Computed values

PBEsol gives Li2KAsI6 (R-3) a calculated density of 3.945 g cm⁻³, an avg. NN distance r_NN of 2.935 Å, a lattice parameter along the a axis of 7.218 Å, a lattice parameter c of 24.88 Å and an average distance from the K site to its 6 nearest neighbors of 3.521 Å.
HSE06 predicts that RbZn2I5 (C2) has a calculated density of 3.984 g cm⁻³, an avg. NN distance r_NN of 2.752 Å, a lattice parameter along the a axis of 13.07 Å, a b lattice parameter of 6.284 Å, a lattice parameter c of 8.672 Å and an angle β between the conventional lattice vectors a and c of 95.34 deg.
r2SCAN gives Au4NiGa (Cmmm) a calculated density of 15.99 g cm⁻³, an avg. NN distance r_NN of 2.684 Å, a lattice parameter along the a axis of 3.952 Å, a b lattice parameter of 11.71 Å, a lattice parameter c of 4.111 Å and an average distance from the Ni site to its 12 nearest neighbors of 2.760 Å.
rev-vdW-DF2 predicts that Ta2MnS2Se4 (P3m1) (ferromagnetic (10-10) sheets with alternating magnetization) has a calculated density of 7.207 g cm⁻³ and an avg. NN distance r_NN of 2.510 Å.
r2SCAN gives SiIn (I-4m2) a calculated density of 5.592 g cm⁻³, an avg. NN distance r_NN of 2.772 Å, a lattice parameter along the a axis of 5.340 Å, a lattice parameter c of 2.977 Å and an average distance from the In site to its 6 nearest neighbors of 2.840 Å.
r2SCAN gives NbSi2 (P6/mmm) a calculated density of 5.673 g cm⁻³, an avg. NN distance r_NN of 2.561 Å, a lattice parameter along the a axis of 4.374 Å, a lattice parameter c of 2.633 Å and a closest interatomic contact involving niobium of 2.633 Å. As measured, NbSi2 (hexagonal, P6222) has a density of 5.69 g/cm³ (from X-rays).
r2SCAN predicts that In4NPAs2 (P3m1) has a calculated density of 5.572 g cm⁻³, an avg. NN distance r_NN of 2.440 Å, a lattice parameter along the a axis of 4.091 Å, a lattice parameter c of 13.45 Å and an average first-shell bond length around the In site of 2.502 Å.
r2SCAN predicts that La4CoBi2 (P21/m) has a calculated density of 7.607 g cm⁻³, an avg. NN distance r_NN of 2.691 Å, a lattice parameter along the a axis of 6.978 Å, a b lattice parameter of 6.947 Å, a lattice parameter c of 9.917 Å and an angle β between the conventional lattice vectors a and c of 110.3 deg.
HSE06 predicts that CsNa2Au3Sb2 (R-3m) has a calculated density of 7.226 g cm⁻³, an avg. NN distance r_NN of 3.002 Å, a lattice parameter along the a axis of 6.076 Å, a lattice parameter c of 21.85 Å and an average distance from the Na site to its 14 nearest neighbors of 3.601 Å.
r2SCAN predicts that Cu2CdSnSe3Te (Aem2) has a calculated density of 5.781 g cm⁻³, an avg. NN distance r_NN of 2.496 Å, a lattice parameter along the a axis of 8.440 Å, a b lattice parameter of 8.412 Å and a lattice parameter c of 11.70 Å.
r2SCAN gives Hg7S5SeTe (R3m) a calculated density of 7.524 g cm⁻³, an avg. NN distance r_NN of 2.595 Å, a lattice parameter along the a axis of 4.283 Å, a lattice parameter c of 73.81 Å and an average distance from the Hg site to its 4 nearest neighbors of 2.631 Å.
r2SCAN predicts that BaY2Hg4 (Immm) has a calculated density of 9.444 g cm⁻³, an avg. NN distance r_NN of 3.112 Å, a lattice parameter along the a axis of 3.807 Å, a b lattice parameter of 4.963 Å, a lattice parameter c of 20.80 Å and an average distance from the Y site to its 7 nearest neighbors of 3.154 Å.
PBEsol gives Co2NiPt3 (P3m1) a calculated density of 16.11 g cm⁻³, an avg. NN distance r_NN of 2.536 Å, a lattice parameter along the a axis of 2.670 Å, a lattice parameter c of 12.72 Å and an average distance from the Pt site to its 12 nearest neighbors of 2.687 Å.
r2SCAN predicts that Ti2Zr2CN3 (R-3m) has a calculated density of 6.233 g cm⁻³, an avg. NN distance r_NN of 2.210 Å, a lattice parameter along the a axis of 3.160 Å, a lattice parameter c of 30.69 Å and an average distance from the Ti site to its 6 nearest neighbors of 2.174 Å.
HSE06 gives CaCl2 (Pnma) a calculated density of 2.015 g cm⁻³, an avg. NN distance r_NN of 2.753 Å, a lattice parameter along the a axis of 13.51 Å, a b lattice parameter of 4.151 Å, a lattice parameter c of 6.523 Å and an average distance from the Cl site to its 3 nearest neighbors of 2.755 Å. Measurements on CaCl2 (hydrophilite, Pnnm) find a density of 2.15 g/cm³.
r2SCAN+D3(BJ) gives HfSnS2Se2 (Cm) a calculated density of 5.851 g cm⁻³, an avg. NN distance r_NN of 2.578 Å, a lattice parameter along the a axis of 13.73 Å, a b lattice parameter of 3.707 Å, a lattice parameter c of 6.516 Å and an angle β between the conventional lattice vectors a and c of 117.3 deg.
r2SCAN predicts that HfNb3Si2C6 (P3m1) has a calculated density of 6.142 g cm⁻³, an avg. NN distance r_NN of 1.990 Å, a lattice parameter along the a axis of 3.306 Å, a lattice parameter c of 16.72 Å and an average distance from the Nb site to its 4 nearest neighbors of 2.077 Å.
r2SCAN gives GaAlNSb (Pm) a calculated density of 5.279 g cm⁻³ and an avg. NN distance r_NN of 2.122 Å.
r2SCAN predicts that Hf6Al2O (P-3m1) has a calculated density of 11.51 g cm⁻³, an avg. NN distance r_NN of 2.407 Å, a lattice parameter along the a axis of 6.184 Å, a lattice parameter c of 4.969 Å and an average first-shell bond length around the Hf site of 2.237 Å.
r2SCAN gives NiLi2CuO4 (P2/m) a calculated density of 4.858 g cm⁻³, an avg. NN distance r_NN of 1.968 Å, a lattice parameter along the a axis of 4.861 Å, a b lattice parameter of 2.870 Å, a lattice parameter c of 4.905 Å and an angle β between the conventional lattice vectors a and c of 91.43 deg.
PBEsol gives La2CoCuGe2 (P-6m2) a calculated density of 7.253 g cm⁻³, an avg. NN distance r_NN of 2.629 Å, a lattice parameter along the a axis of 4.112 Å, a lattice parameter c of 8.531 Å and an average distance from the Co site to its 3 nearest neighbors of 2.374 Å.
PBEsol gives ZrCoNiCu (Pmmm) a calculated density of 8.818 g cm⁻³, an avg. NN distance r_NN of 2.557 Å, a lattice parameter along the a axis of 3.476 Å, a b lattice parameter of 3.751 Å, a lattice parameter c of 3.935 Å and an average distance from the Zr site to its 12 nearest neighbors of 2.633 Å.
rev-vdW-DF2 gives LiO2I (Cmcm) a calculated density of 4.321 g cm⁻³, an avg. NN distance r_NN of 1.938 Å, a lattice parameter along the a axis of 5.622 Å, a lattice parameter c of 6.207 Å and an average distance from the I site to its 2 nearest neighbors of 1.907 Å.
r2SCAN predicts that Cr8Ta (I4/mmm) has a calculated density of 9.165 g cm⁻³, an avg. NN distance r_NN of 2.416 Å, a lattice parameter along the a axis of 8.654 Å, a lattice parameter c of 2.888 Å and an average distance from the Cr site to its 14 nearest neighbors of 2.659 Å.